{"compound": "tetragonal Cr1 Fe1 La2 O6", "space_group": "P4/mmm, no. 123", "method": "SevenNet-l3i5 (machine-learned potential)", "remark": "not the ground state; without LO-TO splitting", "maximum zone-center phonon frequency (no LO-TO splitting) [1/cm]": 692}
{"compound": "ZnSnO3", "space_group": "R32", "method": "MACE-MPA-0 (machine-learned potential)", "remark": "without LO-TO splitting", "maximum zone-center phonon frequency (no LO-TO splitting) [1/cm]": 630}
{"compound": "rhombohedral Mo1 Ta1", "space_group": "R3̄m, no. 166", "system": "+4.5% biaxial (0001) strain at constant perpendicular cell length", "method": "GGA-PBEsol", "density of states within about 0.2 eV of the Fermi energy [states/eV per atom]": 0.867, "strain energy [meV atom⁻¹]": 95.62, "mean in-plane stress σ_∥ (positive = tensile) [GPa]": 19.13}
{"compound": "NbS2", "space_group": "I41/a", "method": "GGA-PBE", "remark": "doubtful: it includes the strain energy of another functional's geometry", "E_f [eV atom⁻¹]": -0.87, "experiment": "NbS2 (phase not stated): formation enthalpy = -356 kJ/mol (298.15 K)"}